Calculated properties

Q: What does HISS give for a Cd(Al) center in alpha-alumina (total magnetic moment 1 μB for q = 0 and 0 μB for q = -1) (remark: such values missed their lab check)?
A: The vertical luminescence energy for conduction-band electron capture, initial defect charge 0 is 6.49 eV, the vertical photoionization energy for electron emission from charge state -1 is 8.86 eV, the vertical emission energy for radiative hole capture at charge state -1 is 0.59 eV and the optical ionization energy (vertical) for hole detrapping from charge 0 is 2.96 eV.

Task: estimate the DD-r2SCAN result for a N(i) center in diamond cubic silicon (total magnetic moment 0 μB for q = +1 and 1 μB for q = 0) (remark: such values missed their lab check).
Answer: vertical luminescence energy for conduction-band electron capture, initial defect charge +1 0.63 eV, vertical photoionization energy for electron emission from charge state 0 0.89 eV, vertical emission energy for radiative hole capture at charge state 0 0.26 eV and optical ionization energy (vertical) for hole detrapping from charge +1 0.52 eV

Task: estimate the HSE06 result for Cr on Ga's site in InGaZnO4 in P2/m (with its cations ordered, net spin 1 μB at charge +2 and 2 μB at charge +1) (remark: such energies were too low in their lab check).
Answer: vertical luminescence energy for conduction-band electron capture, initial defect charge +2 1.49 eV and optical ionization energy (vertical) for hole detrapping from charge +2 1.53 eV

Q: What does r2SCAN give for a Cr(Zr) center in monoclinic zirconia in P2_1/c, no. 14 (total magnetic moment 2 μB for q = 0 and 3 μB for q = -1) (remark: such energies were too low in their lab check)?
A: The vertical luminescence energy for conduction-band electron capture, initial defect charge 0 is 1.83 eV and the vertical photoionization energy for electron emission from charge state -1 is 3.86 eV.

Q: What does DD-r2SCAN give for interstitial Si in zinc-blende SiGe in F-43m (an ordered alloy, net spin 1 μB at charge +1 and 0 μB at charge 0) (remark: one charge is never the lowest (negative U); such values missed their lab check)?
A: The vertical luminescence energy for conduction-band electron capture, initial defect charge +1 is 0.57 eV and the optical ionization energy (vertical) for hole detrapping from charge +1 is 0.53 eV.

Q: What does HISS give for a W(Hf) center in m-hafnium oxide (total magnetic moment 1 μB for q = +1 and 2 μB for q = 0) (remark: such values missed their lab check)?
A: The vertical luminescence energy for conduction-band electron capture, initial defect charge +1 is 1.60 eV and the vertical photoionization energy for electron emission from charge state 0 is 3.72 eV.

Task: estimate the HSE06 result for a Be(C) center in 4H-silicon carbide (C(k) site, total magnetization 1 μ_B (q = +3) and 0 μ_B (q = +2)) (remark: it has rearranged away from the named sites; such energies were too low in their lab check).
Answer: vertical luminescence energy for conduction-band electron capture, initial defect charge +3 1.67 eV, vertical photoionization energy for electron emission from charge state +2 3.01 eV, vertical emission energy for radiative hole capture at charge state +2 0.13 eV and optical ionization energy (vertical) for hole detrapping from charge +3 1.47 eV

Q: What does r2SCAN give for a Si(i) center in beta-silicon nitride (total magnetic moment 1 μB for q = +1 and 0 μB for q = 0) (remark: the spin is unsure; such energies were too low in their lab check)?
A: The vertical luminescence energy for conduction-band electron capture, initial defect charge +1 is 1.23 eV, the vertical photoionization energy for electron emission from charge state 0 is 3.13 eV, the vertical emission energy for radiative hole capture at charge state 0 is 1.85 eV and the optical ionization energy (vertical) for hole detrapping from charge +1 is 3.76 eV.